DFT results

Ru(acac)3 adsorbed on amorphous HfO2 with 6.7 OH per nm², undissociated, 0.42 molecules/nm²
functional: r2SCAN+rVV10
remark: not checked against measurements; partly dissociated, with a bond stretched by over 18%; one small patch, and a learned potential made the glass
adsorption energy (negative if bound): -1.72 eV

α-cristobalite SiO2(101) with 2.4 OSiMe3 and 2.4 OH per nm², O atom (in Cl2OS; bonded to S, and to Si of the surface) of reacted SOCl2 (turned into CH3Cl2OS (with CH3 from the slab, on Si)), coverage 0.61 per nm²
functional: r2SCAN ΔSCF on r2SCAN+rVV10 geometries
remark: not checked against measurements; one of several forms of this termination; other products may be lower
EB(O 1s) − EB(O 1s, O bonded to S in SOCl₂ gas): -2.54 eV
ΔBE_initial(O 1s) vs. O bonded to S in SOCl₂(g): -1.37 eV
final-state effect on the O 1s core-electron binding energy shift from O bonded to S in gaseous SOCl₂: -1.17 eV